Q: What does rev-vdW-DF2 give for V2H (space group C2/m)?
A: The nearest-neighbour H-H distance is 2.649 angstrom, the closest H-V contact is 1.786 angstrom and the nearest-neighbour V-V distance is 2.508 angstrom.